Simulation summary

rev-vdW-DF2 gives the HCOOH adsorbate on the Ir(211) slab with a pre-existing adlayer of 1.6 Cp rings/nm² (1.82 nm² cell) an adsorbate net charge from Bader charge analysis of -0.02 e, a change in surface work function after adsorption of -0.25 eV and a highest-frequency harmonic mode of the adsorbate of 3015 cm^-1.